{"compound": "distrontium silicate", "space_group": "I4/mmm", "method": "hybrid DFT (HSE06)", "theoretical band gap [eV]": 5.83}
{"compound": "V4Al5Ga", "space_group": "P-1", "method": "DFT (LDA)", "density of states within about 0.4 eV of the Fermi level [states/eV per atom]": 0.521}
{"compound": "TaMo₅", "space_group": "P3̄m1", "system": "(101̄0)-oriented surface, film thickness 11.6 Å", "method": "r2SCAN+D3(BJ)-ATM+SOC", "density of states within about 0.2 eV of the Fermi level [states/eV per atom]": 0.661}
{"compound": "beta-indium(II) selenide", "system": "substitutional Au impurity at the In site (Au_In), substituted fraction x = 1/16", "method": "r2SCAN+rVV10", "remark": "doubtful: it includes the strain energy of another functional's geometry", "substitution energy [eV]": 2.21}